Simulation summary

According to r2SCAN+rVV10, Mg6In2N (P4/mmm) (remark: doubtful: the average over energy may be far from the value at the Fermi level itself, and can even change the other way) has a density of states within about 0.2 eV of the Fermi level of 0.290 states/eV per atom.

At the rev-vdW-DF2 level, FeNi3Al4 (P4/mmm, no. 123) ((100) in-plane biaxial strain of +2.4%) shows a density of states within about 0.2 eV of the Fermi level of 0.603 states/eV per atom, an energy relative to the unstrained cell of 10.37 meV/atom and a mean in-plane stress, positive in tension of 5.687 GPa.

According to r2SCAN+rVV10, MgTiRuIr (F-43m, no. 216) (+2% biaxial (111) strain at constant perpendicular cell length) has a density of states within about 0.2 eV of the Fermi level of 0.673 states/eV per atom, a mean Fermi velocity of 4.597 10⁵ m/s, an energy relative to the unstrained cell of 15.70 meV/atom and a mean in-plane stress, positive in tension of 8.392 GPa.

At the HSE06 level, LaFe2C2 (I4/mmm, no. 139) ((001) in-plane biaxial strain of +3%) shows a density of states within about 0.2 eV of the Fermi level of 0.293 states/eV per atom, an energy relative to the unstrained cell of 28.37 meV/atom and a mean in-plane stress, positive in tension of 12.42 GPa.

At the PBEsol level, MgIn3 (I4/mmm) shows a density of states within about 0.2 eV of the Fermi level of 0.398 states/eV per atom and a mean Fermi velocity of 12.16 10⁵ m/s.

According to r2SCAN+SOC, MnRu3Ga2 (P-3m1) (on the lattice of MnNi3Ga2) has a density of states within about 0.2 eV of the Fermi level of 0.497 states/eV per atom, a largest spin moment on one atom of 2.824 μB and a largest orbital moment on one atom, in size of 0.013 μB.

At the WC level, B3AlAsSb3 (P3m1, no. 156) shows a density of states within about 0.2 eV of the Fermi level of 0.162 states/eV per atom.

According to PBEsol+SOC, Sr2AgGa (Fm-3m, no. 225) has a density of states within about 0.2 eV of the Fermi level of 0.795 states/eV per atom and a mean Fermi velocity of 4.210 10⁵ m/s.

At the WC level, AgAuIn4 (P4/mmm, no. 123) (cell parameters taken from NiAuIn4) shows a density of states within about 0.2 eV of the Fermi level of 0.317 states/eV per atom.

At the PBEsol level, LaIrAu (P-6m2, no. 187) shows a density of states within about 0.2 eV of the Fermi level of 1.039 states/eV per atom, a mean Fermi velocity of 2.501 10⁵ m/s, a Drude plasma energy (mean over directions) of 3.328 eV, a Drude plasma energy (in the basal plane) of 3.514 eV, a Drude plasma energy (along c) of 2.923 eV and a resistivity times mean free path, ρλ (mean over directions) of 14.25 10⁻¹⁶ Ω m².

At the r2SCAN level, TiAlC2 (P4/mmm, no. 123) shows a density of states within about 0.2 eV of the Fermi level of 0.516 states/eV per atom and a mean Fermi velocity of 4.456 10⁵ m/s.

At the WC level, diamond-cubic Ge (at 1 GPa) shows a density of states within about 0.2 eV of the Fermi level of 0.017 states/eV per atom.